Calculated properties

We ran PBEsol on HSE06 geometries on a zinc-for-silicon substitution (ZnSi) in sinoite (Si<sub>2</sub>N<sub>2</sub>O) (charge -1, spin 1/2, about C1 symmetry, nucleus: N with 2 Si at 1.65 to 1.67 Å and 1 Zn at 1.93 Å, 3.02 Å from the atom with the most spin) and found that its ¹⁴N isotropic hyperfine coupling constant is 15.8 MHz, its nitrogen-14 anisotropic hyperfine parameter (A∥ − a)/2 is 4.54 MHz, its e²Qq/h (¹⁴N) is -1.90 MHz and its N↑ − N↓ in the atom's Voronoi cell is 0.093 electrons.
When a Ga atom (bonded to 4 O at 1.81 to 1.87 Å) in amorphous In-Ga-Zn oxide (In:Ga:Zn = 4:2:3) (defect-free, quenched sample 3) is calculated with LAK on r2SCAN geometries (remark: such values missed their lab check; a learned potential made the glass), the C_Q(⁷¹Ga) is 8.8 MHz.